PBEsol predicts that V2SeS (Pmmn, No. 59) has an a of 3.209 angstrom, a b-axis length of 6.133 angstrom, a c-axis lattice parameter of 5.724 angstrom, a ρ of 6.277 g/cm³, a mean distance to the closest neighbouring atom of 2.348 angstrom and a distance from sulfur to the closest atom in its first coordination shell of 2.285 angstrom. PBE gives Zn5HgSTe5 (Cm, No. 8) an effective mass of electrons of 0.07 m_e. r²SCAN predicts that an atomically thin sheet of MgCdBr4 has a CBM depth below vacuum of 3.46 eV. PBE gives ZrTa4C5 (R-3m, No. 166) (pressurized to 10 GPa) a dilatation ΔV/V of -3.053 %. PBE gives Ca2HgB2O6 (R-3m) (remark: doubtful) a hole effective mass (harmonic mean over directions) of 1.354 m_e. PBE gives WMo7N8 (P3m1, No. 156) an electronic density of states near the Fermi level (within about 0.4 eV) of 0.394 states/eV per atom. PBEsol predicts that IrCo (R-3m, No. 166) (+1% biaxial (0001) strain at constant perpendicular cell length) has a magnetic moment of 0.00 μB per atom. PBE gives B12PbSn (P4/mmm, No. 123) (pressurized to 3 GPa) (remark: doubtful) an effective mass of electrons of 0.27 m_e.